DFT results

r²SCAN predicts that an O atom (neighbours Zn at 1.89 Å (which has 4 O), Zn at 1.91 Å (3 O), In at 2.07 Å (5 O); 2.46 Å from the defect) at an O vacancy (charge 0; the missing O was bonded to 1 In, 1 Ga and 1 Zn; nearest metals In at 1.4 Å, Ga at 1.6 Å, Zn at 2.3 Å, Zn at 2.8 Å and Zn at 3.0 Å) in InGaZnO₄ (amorphous) (remark: not checked against measurements; a learned potential made the glass; with the core hole its sign may differ) has an initial-state O 1s core-level binding energy shift relative to the O average in the defect-free film of 0.04 eV and an O 1s binding energy shift in the initial-state approximation, relative to the same atom without the defect of 0.78 eV.